Relaxed structures from a DFT study of the gas-phase abstraction TaI5 + GeH3 → TaI4 + GeH3I

They can include metastable forms and fragments. Learned potentials proposed many of the starting structures.

The products' complex (1 Ge, 3 H, 5 I and 1 Ta atoms, doublet), relaxed in ωB97X-D3(BJ):
10
pbc="F F F"
Ta 0.169 -1.729 0.601
I -0.036 -1.943 -2
I -1.704 0.481 0.382
I 1.822 0.048 1.616
I 1.769 -3.772 0.952
I -1.732 -2.635 2.178
Ge -0.24 2.175 -0.784
H 0.767 1.365 -1.59
H -1.203 2.976 -1.665
H 0.387 3.034 0.309

The reactants' complex (1 Ge, 3 H, 5 I and 1 Ta atoms, doublet), relaxed in ωB97X-D3(BJ):
10
pbc="F F F"
Ta 0.738 0.812 0.481
I 2.745 1.892 1.679
I 1.625 0.812 -2.025
I -0.867 0.347 2.549
I -0.693 2.971 -0.076
I 1.473 -1.758 0.623
Ge -1.568 -1.241 -0.975
H -0.978 0.151 -0.52
H -0.623 -1.884 -2.002
H -1.853 -2.103 0.266
